Simulation summary

When wurtzite GaN is calculated with HSE06, with r²SCAN's spin-orbit correction, the theoretical band gap in the cell is 3.20 eV. Experimentally, it has a band gap of 3.5 eV (hexagonal, 0 K).